First-principles data

| compound | system | functional | remark | result |
|---|---|---|---|---|
| polar Pca2₁ phase of Hf₀.₅Zr₀.₅O₂ with 12.5 cat.% Ga and 12.5 cat.% Ta | cell and ions relaxed to zero stress, single Hf₁₂Zr₁₂Ga₄Ta₄O₆₄ SQS cell, single-domain state, 1 along the long axis, 3 along P measured from the fluorite phase | r2SCAN+rVV10 | functionals disagree widely | clamped-ion term e33^(0) 0.58 C m⁻²; internal-strain part of the piezoelectric stress constant e33 -2.70 C m⁻² |
| polar orthorhombic (Pca21) HfO₂ with Sc on 18.8% of the cation sites and compensating vacancies on 4.69% of the O sites | cell and ions relaxed to zero stress, single Hf₂₆Sc₆O₆₁ SQS cell, single-domain state, 1 along the long axis, 3 along P measured from the fluorite phase | r2SCAN+rVV10 | the polar phase is strongly distorted; a more distorted form of the stress-free polar phase is lower; functionals disagree widely | clamped-ion term e33^(0) 0.44 C m⁻²; internal-strain part of the piezoelectric stress constant e33 0.33 C m⁻² |
| wurtzite AlN co-doped with Be (4.17% of cation sites) and Sn (4.17% of cation sites) | no applied stress, one SQS realization with cell contents Al₄₄Be₂Sn₂N₄₈, uniformly poled (one domain) | r2SCAN+rVV10 | - | clamped-ion term e33^(0) -0.44 C m⁻²; internal-strain part of the piezoelectric stress constant e33 1.94 C m⁻²; C33 (clamped-ion) 471 GPa |
| Lu-doped wurtzite AlN with Lu on 16.7% of cation sites | (0001) layer biaxially strained by 0%, one quasi-random Al₄₀Lu₈N₄₈ structure, one polar domain | r2SCAN+rVV10 | - | clamped-ion term e33^(0) -0.47 C m⁻²; internal-strain part of the piezoelectric stress constant e33 2.32 C m⁻²; C33 (clamped-ion) 415 GPa |
| polar orthorhombic (Pca21) HfO₂ with Nd on 6.25% of the cation sites and compensating vacancies on 1.56% of the O sites | one Hf₃₀Nd₂O₆₃ quasi-random supercell as a single-domain (001) film, equibiaxial strain of +2%, Voigt axes set with 1 on the long axis and 3 on the polarization vector counted from the fluorite structure | r2SCAN+rVV10 | - | clamped-ion term e33^(0) 0.53 C m⁻²; internal-strain part of the piezoelectric stress constant e33 -2.65 C m⁻²; C33 (clamped-ion) 420 GPa |
| Sc-doped wurtzite AlN with Sc on 8.33% of cation sites | (0001) layer biaxially strained by -1%, one quasi-random Al₄₄Sc₄N₄₈ structure, one polar domain | r2SCAN+rVV10 | - | clamped-ion term e33^(0) -0.52 C m⁻²; internal-strain part of the piezoelectric stress constant e33 2.04 C m⁻²; C33 (clamped-ion) 462 GPa |
| polar orthorhombic (Pca21) HfO₂ with Bi on 6.25% of the cation sites and compensating vacancies on 1.56% of the O sites | cell and ions relaxed to zero stress, single Hf₃₀Bi₂O₆₃ SQS cell, single-domain state, 1 along the long axis, 3 along P measured from the fluorite phase | r2SCAN+rVV10 | - | clamped-ion term e33^(0) 0.63 C m⁻²; internal-strain part of the piezoelectric stress constant e33 -1.96 C m⁻²; C33 (clamped-ion) 436 GPa |
| polar Pca2₁ phase of ZrO₂ with 3.12 cat.% Sr and 3.12 cat.% W | cell and ions relaxed to zero stress, single Zr₃₀SrWO₆₄ SQS cell, single-domain state, 1 along the long axis, 3 along P measured from the fluorite phase | r2SCAN+rVV10 | - | clamped-ion term e33^(0) 0.65 C m⁻²; internal-strain part of the piezoelectric stress constant e33 -2.53 C m⁻²; C33 (clamped-ion) 420 GPa |
| wurtzite Al0.67Sc0.33N with compensating vacancies on 2.08% of the cation sites and compensating vacancies on 2.08% of the N sites | stress-free, one quasi-random Al31Sc16N47 cell, single domain | r2SCAN+rVV10 | - | clamped-ion term e33^(0) -0.44 C m⁻²; internal-strain part of the piezoelectric stress constant e33 3.06 C m⁻²; C33 (clamped-ion) 347 GPa |
| wurtzite Al0.75Sc0.25N with O on 6.25% of the anion sites and compensating vacancies on 2.08% of the cation sites | (0001) film at +2% biaxial strain, one quasi-random Al35Sc12N45O3 cell, single domain | r2SCAN+rVV10 | - | clamped-ion term e33^(0) -0.36 C m⁻²; internal-strain part of the piezoelectric stress constant e33 2.93 C m⁻²; C33 (clamped-ion) 359 GPa |
| wurtzite AlN co-doped with B (16.7% of cation sites) and Y (16.7% of cation sites) | no applied stress, one SQS realization with cell contents Al₃₂B₈Y₈N₄₈, uniformly poled (one domain) | r2SCAN+rVV10 | - | clamped-ion term e33^(0) -0.45 C m⁻²; internal-strain part of the piezoelectric stress constant e33 2.27 C m⁻²; C33 (clamped-ion) 442 GPa |
| wurtzite GaN co-doped with Mg (8.33% of cation sites) and Ti (8.33% of cation sites) | (0001) layer biaxially strained by +2%, one quasi-random Ga₄₀Mg₄Ti₄N₄₈ structure, one polar domain | r2SCAN+rVV10 | - | clamped-ion term e33^(0) -0.80 C m⁻²; internal-strain part of the piezoelectric stress constant e33 2.15 C m⁻²; C33 (clamped-ion) 400 GPa |
| wurtzite GaN co-doped with Ca (16.7% of cation sites) and Ge (16.7% of cation sites) | no applied stress, one SQS realization with cell contents Ga₃₂Ca₈Ge₈N₄₈, uniformly poled (one domain) | r2SCAN+rVV10 | - | clamped-ion term e33^(0) -0.76 C m⁻²; internal-strain part of the piezoelectric stress constant e33 1.62 C m⁻²; C33 (clamped-ion) 390 GPa |
| Y-doped wurtzite Al₀.₇₅Sc₀.₂₅N with Y on 16.7% of cation sites | (0001) layer biaxially strained by 0%, one quasi-random Al₂₈Sc₁₂Y₈N₄₈ structure, one polar domain | r2SCAN+rVV10 | - | clamped-ion term e33^(0) -0.50 C m⁻²; internal-strain part of the piezoelectric stress constant e33 3.04 C m⁻²; C33 (clamped-ion) 339 GPa |
| polar orthorhombic (Pca21) ZrO₂ with La on 6.25% of the cation sites and compensating vacancies on 1.56% of the O sites | cell and ions relaxed to zero stress, single Zr₃₀La₂O₆₃ SQS cell, single-domain state, 1 along the long axis, 3 along P measured from the fluorite phase | r2SCAN+rVV10 | - | clamped-ion term e33^(0) 0.61 C m⁻²; internal-strain part of the piezoelectric stress constant e33 -2.29 C m⁻²; C33 (clamped-ion) 408 GPa |
| polar orthorhombic (Pca21) HfO₂ with Gd on 12.5% of the cation sites and compensating vacancies on 3.12% of the O sites | one Hf₂₈Gd₄O₆₂ quasi-random supercell as a single-domain (111) film, equibiaxial strain of -2%, Voigt axes set with 1 on the long axis and 3 on the polarization vector counted from the fluorite structure | r2SCAN+rVV10 | - | clamped-ion term e33^(0) 0.49 C m⁻²; internal-strain part of the piezoelectric stress constant e33 -1.66 C m⁻²; C33 (clamped-ion) 450 GPa |
| polar orthorhombic (Pca21) HfO2 with Si on 3.12% of the cation sites | stress-free, one quasi-random Hf31SiO64 cell, single domain, axis 1 the long one and 3 along the polarization as counted from fluorite | r2SCAN+rVV10 | - | clamped-ion term e33^(0) 0.59 C m⁻²; internal-strain part of the piezoelectric stress constant e33 -2.10 C m⁻²; C33 (clamped-ion) 461 GPa |
| polar orthorhombic (Pca21) Hf0.5Zr0.5O2 with Mg on 3.12% of the cation sites, compensating vacancies on 1.56% of the O sites and uncompensated vacancies on 3.12% of the O sites | stress-free, one quasi-random Zr16Hf15MgO61 cell, single domain, axis 1 the long one and 3 along the polarization as counted from fluorite | r2SCAN+rVV10 | - | clamped-ion term e33^(0) 0.60 C m⁻²; internal-strain part of the piezoelectric stress constant e33 -1.95 C m⁻²; C33 (clamped-ion) 426 GPa |
| wurtzite AlN co-doped with Be (4.17% of cation sites) and Ge (4.17% of cation sites) | no applied stress, one SQS realization with cell contents Al₄₄Be₂Ge₂N₄₈, uniformly poled (one domain) | r2SCAN+rVV10 | - | clamped-ion term e33^(0) -0.45 C m⁻²; internal-strain part of the piezoelectric stress constant e33 1.89 C m⁻²; C33 (clamped-ion) 478 GPa |
| polar orthorhombic (Pca21) ZrO2 with Nd on 6.25% of the cation sites and compensating vacancies on 1.56% of the O sites | (001) film at +2% biaxial strain, one quasi-random Zr30Nd2O63 cell, single domain, axis 1 the long one and 3 along the polarization as counted from fluorite | r2SCAN+rVV10 | - | clamped-ion term e33^(0) 0.56 C m⁻²; internal-strain part of the piezoelectric stress constant e33 -2.81 C m⁻²; C33 (clamped-ion) 393 GPa |
| polar orthorhombic (Pca21) ZrO2 with Ge on 6.25% of the cation sites | (111) film at -2% biaxial strain, one quasi-random Zr30Ge2O64 cell, single domain, axis 1 the long one and 3 along the polarization as counted from fluorite | r2SCAN+rVV10 | - | clamped-ion term e33^(0) 0.60 C m⁻²; internal-strain part of the piezoelectric stress constant e33 -3.57 C m⁻²; C33 (clamped-ion) 458 GPa |
| wurtzite GaN with Sc on 16.7% of the cation sites, with the dopants confined to every second basal plane | stress-free, Ga40Sc8N48 cell, single domain | r2SCAN+rVV10 | - | clamped-ion term e33^(0) -0.90 C m⁻²; internal-strain part of the piezoelectric stress constant e33 1.98 C m⁻²; C33 (clamped-ion) 408 GPa |
| polar orthorhombic (Pca21) ZrO₂ with La on 3.12% of the cation sites and Cl on 1.56% of the anion sites | cell and ions relaxed to zero stress, single Zr₃₁LaO₆₃Cl SQS cell, single-domain state, 1 along the long axis, 3 along P measured from the fluorite phase | r2SCAN+rVV10 | - | clamped-ion term e33^(0) 0.63 C m⁻²; internal-strain part of the piezoelectric stress constant e33 -2.27 C m⁻²; C33 (clamped-ion) 409 GPa |
| polar orthorhombic (Pca21) HfO2 with Ce on 9.38% of the cation sites | stress-free, one quasi-random Hf29Ce3O64 cell, single domain, axis 1 the long one and 3 along the polarization as counted from fluorite | r2SCAN+rVV10 | - | clamped-ion term e33^(0) 0.62 C m⁻²; internal-strain part of the piezoelectric stress constant e33 -2.17 C m⁻²; C33 (clamped-ion) 441 GPa |
| aluminum- and titanium-doped Pca2_1 ZrO₂ with the two dopants on 12.5% and 6.25% of the cation sites respectively and 3.12% of the O sites vacant for charge compensation | cell and ions relaxed to zero stress, single Zr₂₆Al₄Ti₂O₆₂ SQS cell, single-domain state, 1 along the long axis, 3 along P measured from the fluorite phase | r2SCAN+rVV10 | - | clamped-ion term e33^(0) 0.46 C m⁻²; internal-strain part of the piezoelectric stress constant e33 -2.31 C m⁻²; C33 (clamped-ion) 415 GPa |
| W-doped polar orthorhombic (Pca2_1) Hf₀.₅Zr₀.₅O₂ with W on 12.5% of the cation sites and compensating vacancies on 6.25% of the cation sites | cell and ions relaxed to zero stress, single Zr₁₄Hf₁₂W₄O₆₄ SQS cell, single-domain state, 1 along the long axis, 3 along P measured from the fluorite phase | r2SCAN+rVV10 | the polar phase is strongly distorted; functionals disagree widely | clamped-ion term e33^(0) 0.34 C m⁻²; internal-strain part of the piezoelectric stress constant e33 -1.43 C m⁻² |
| polar orthorhombic (Pca21) HfO₂ with Sr on 3.12% of the cation sites and compensating vacancies on 1.56% of the O sites | one Hf₃₁SrO₆₃ quasi-random supercell as a single-domain (001) film, equibiaxial strain of +3%, Voigt axes set with 1 on the long axis and 3 on the polarization vector counted from the fluorite structure | r2SCAN+rVV10 | - | clamped-ion term e33^(0) 0.49 C m⁻²; internal-strain part of the piezoelectric stress constant e33 -3.27 C m⁻²; C33 (clamped-ion) 413 GPa |
| polar Pca2₁ phase of ZrO₂ with 6.25 cat.% La and 6.25 cat.% Nb | one Zr₂₈La₂Nb₂O₆₄ quasi-random supercell as a single-domain (001) film, equibiaxial strain of -2%, Voigt axes set with 1 on the long axis and 3 on the polarization vector counted from the fluorite structure | r2SCAN+rVV10 | - | clamped-ion term e33^(0) 0.69 C m⁻²; internal-strain part of the piezoelectric stress constant e33 -2.02 C m⁻²; C33 (clamped-ion) 432 GPa |
| wurtzite Al₀.₇₅Sc₀.₂₅N:Hf with 6.25% cation-site substitution and 2.08% of cation sites vacant for charge compensation | no applied stress, one SQS realization with cell contents Al₃₂Sc₁₂Hf₃N₄₈, uniformly poled (one domain) | r2SCAN+rVV10 | - | clamped-ion term e33^(0) -0.42 C m⁻²; internal-strain part of the piezoelectric stress constant e33 3.13 C m⁻²; C33 (clamped-ion) 378 GPa |
| wurtzite AlN co-doped with Zn (8.33% of cation sites) and Hf (8.33% of cation sites) | (0001) layer biaxially strained by -3%, one quasi-random Al₄₀Zn₄Hf₄N₄₈ structure, one polar domain | r2SCAN+rVV10 | - | clamped-ion term e33^(0) -0.68 C m⁻²; internal-strain part of the piezoelectric stress constant e33 1.91 C m⁻²; C33 (clamped-ion) 502 GPa |
| Gd-doped wurtzite GaN with Gd on 16.7% of cation sites | (0001) layer biaxially strained by -3%, one quasi-random Ga₄₀Gd₈N₄₈ structure, one polar domain | r2SCAN+rVV10 | - | clamped-ion term e33^(0) -1.04 C m⁻²; internal-strain part of the piezoelectric stress constant e33 1.58 C m⁻²; C33 (clamped-ion) 425 GPa |
| polar Pca2₁ phase of ZrO₂ with 12.5 cat.% Ti | one Zr₂₈Ti₄O₆₄ quasi-random supercell as a single-domain (111) film, equibiaxial strain of -2%, Voigt axes set with 1 on the long axis and 3 on the polarization vector counted from the fluorite structure | r2SCAN+rVV10 | - | clamped-ion term e33^(0) 0.68 C m⁻²; internal-strain part of the piezoelectric stress constant e33 -3.11 C m⁻²; C33 (clamped-ion) 442 GPa |